Computed values

crystal, system, theory, remark, result
H interstitial in the interfacial region of HfO2 on In-terminated (001) InP, "0.5 Å into the amorphous HfO2 from interface 2, the lower cation-terminated (001) face of InP against HfO2, bonded to 1 H at charge +1, bonded to 1 Hf + 1 In at charge -1", DFT (r2SCAN), one site in one model; one charge is only metastable; the defect moves or rebonds away from this site; a charge may be bound only by the small cell; the same calculation in HSE06 missed its lab check, (+1/0) charge transition level above the VBM of InP 1.55 eV; (0/-1) charge transition level above the VBM of InP 1.48 eV
V_P + F near the Al2O3/InP(001) interface with In termination, "interface 1 (cation-terminated upper (001) face of InP under Al2O3), 2.0 Å into InP", hybrid DFT (HSE06), one site in one model; one charge is only metastable; includes a wider rearrangement of the stack; this method missed its lab check, (-1/-2) charge transition level above the VBM of InP 1.76 eV